Computed values

Compound; Symmetry; System; Functional; Calculated ε(lowest unoccupied) − ε(highest occupied) [eV]
Sn₂Ge₃SSe₄; Cm; neutral Ge vacancy (V_{Ge}) (site 1 of 3), calculated in a cell of 30 atoms; DFT (PBEsol); 0.000
Cd₅Hg₂Se₇; P1; neutral Hg self-interstitial (Hgᵢ), calculated in a cell of 28 atoms; DFT (PBEsol); 0.017